Computed values

* (001)-oriented rutile HfO<sub>2</sub> surface, slab thickness = 6.4 Å: DFT-PBE electron affinity χ 2.16 eV [measured: HfO2 (phase not stated): electron affinity 2.7 eV]
* Sn<sub>2</sub>GeSe<sub>6</sub>, neutral antisite Sn on the Se sublattice (next to 1 Ge and 2 Sn) in a sheet, 27-atom supercell: DFT-PBEsol (remark: doubtful) electron affinity χ 4.86 eV
* SnZrSSe<sub>3</sub> [Cm], isolated sheet, 1L nanosheet: HSE06@PBE electron affinity χ 4.86 eV
* (100)-oriented matlockite-type BaFI surface, slab thickness = 11.5 Å: DFT-PBEsol electron affinity χ 1.49 eV
* Sb<sub>2</sub>Se<sub>2</sub>Te [R-3m], isolated sheet, 2 layers thick: DFT-HSE06 (remark: doubtful: the k-points may have missed a band edge, or a crossing of bands) electron affinity χ 4.64 eV
* GaS [R3m], isolated sheet, 3 layers thick: DFT (LDA) electron affinity χ 4.23 eV
* Li2GeO3 [Cmc21], (100) surface, 14.4 Å film: DFT-PBEsol electron affinity χ 2.50 eV
* BiSbTe<sub>3</sub> [R3m], isolated sheet, 3 layers thick: DFT-r2SCAN (remark: doubtful) electron affinity χ 4.24 eV